Crystal; Space group; System; Method; Remark; Result
GaScO3; Pcca; -; r²SCAN+D3(BJ)-ATM; -; formation energy -2.9 eV atom⁻¹
Pb2HfGeO8; Cmmm; -; r²SCAN; -; V/N 12 A^3/atom
Al2GaTi3; Cmmm; -; HSE; -; lowest ω_opt(Γ) (< 0 if imaginary) 173.8 cm^-1
Ni4PdCu3; R-3m; -; MACE-MPA-0 (machine-learned potential); -; "Voigt–Reuss–Hill shear modulus 71.86 GPa; Hill Young's modulus E_H 188.1 GPa; C11 293.6 GPa; C12 120.4 GPa; C13 87.87 GPa; C33 297.8 GPa"
NiAg5; Cmmm; -; r²SCAN+SOC; -; electronic density of states near the Fermi level (within about 0.2 eV) 0.363 states/eV per atom
Sc2PN; R-3m; -; N12; -; "resistivity–mean free path product in the basal plane 20.10 10⁻¹⁶ Ω m²; bulk resistivity × MFP, c direction 38.06 10⁻¹⁶ Ω m²"
OsSr2O6; P-3; -; GGA-PBEsol; -; formation energy -2.0 eV atom⁻¹
LaAcCs2Se4; P2/m; -; PET-MAD-S 1.6 (machine-learned potential); -; V/N 37 A^3/atom
Hg3ZnS2Te2; R3m; -; vdW-DF2; without LO-TO splitting; highest optical phonon frequency at Γ 228 cm^-1
Ca4Mg2Sb3As; Cm; -; r²SCAN; -; V/N 29 A^3/atom
MnTiBa2O6; Fm-3m; keeping the Ba2ZrMnO6 lattice; r²SCAN; -; highest spin moment of any atom 2.723 μ_B
BiSbTe3; C2/m; -; MACE-MPA-0+D3(BJ) (machine-learned potential); -; V/N 33 A^3/atom